ScNbMn4 in P4/mmm; PET-OMat-S (machine-learned potential); bulk elastic modulus 155 GPa
Sc4Ga3Ge in #25; MACE-MPA-0 (machine-learned potential); bulk elastic modulus 76 GPa
Sn3HfSSe7 in #8; rVV10; bulk elastic modulus 32 GPa
Sr2MgH6 in #164; PBEsol; bulk elastic modulus 49 GPa